Simulation summary

formula, symmetry, case, functional, result
Na2Ga2SeTe3, Fmm2, +2.4% biaxial strain in the (010) plane, DFT (PBEsol), distance from Ga to its farthest first-shell neighbor 2.658 angstrom; strain component in the direction normal to (010) -1.241 %
Ca2Ge4Se3S3, P2/m, -, SevenNet-l3i5 (machine-learned potential), cell volume per atom 23.3 Å3/atom